DFT results

HSE06+D3 gives CuBe2AlTe4 (copper beryllium aluminum telluride) [No. 121] a calculated bandgap of 2.26 eV. DFT-HSE06 predicts that LiNb2O5 (lithium niobium oxide) [No. 63] has a calculated minimum direct energy gap of 0.72 eV, a crystallographic density Dx of 4.54 g cm⁻³ and a decomposition energy (negative if stable) of 44 meV per atom. r²SCAN+U predicts that Mn(IO3)2 [P21] has an incompressibility of 31 GPa. Eliashberg theory (on r²SCAN's linear response, with PBEsol's spin-orbit correction) predicts that Zr3Os intermetallic [No. 121] has an intrinsic coherence length ξ0 (r²SCAN, SOC-corrected where applicable) of 9 nm, a λep⟨(ħω)²⟩ in r²SCAN, including any correction for spin–orbit coupling of 202 meV² and a logarithmic moment ω_log of the Eliashberg spectral function at the r2SCAN level, after any spin-orbit correction of 9.8 meV. Meep, on r²SCAN predicts that Ag2Zn7 intermetallic [No. 63] has a WGP ER (λ = 193 nm) of 2.0 dB and a wire-grid transmission for the passed polarisation at 193 nm of 21 %. r²SCAN+U predicts that LiNiVO4 [P4322] has a heat of formation of -2.13 eV/atom. DFT-HSE06 gives Al2SbP [P-4m2] a calculated minimum direct energy gap of 1.24 eV, a calculated band-gap energy (incl. SOC) of 1.07 eV, a crystallographic density Dx of 3.49 g cm⁻³ and a decomposition energy (negative if stable) of 77 meV per atom. DFT-r2SCAN predicts that the (01-13) surface plane of Ti3Ni4Al2 intermetallic [No. 164] (spin-paired calculation) has a workfunction of 4.45 eV.